Simulation summary

## a bilayer of BiTeI (Te-Bi-I from the bottom) on BiTeI (I-Bi-Te from the bottom) in AcB BcA stacking, sites lettered from the bottom, anions in capitals
rev-vdW-DF2 results
remark: not checked against measurements; sensitive to the choice of valence shells
energy relative to AcB CaB stacking: 127.26 meV per unit cell
vertical distance between the nearest atomic planes of adjacent layers: 3.994 Å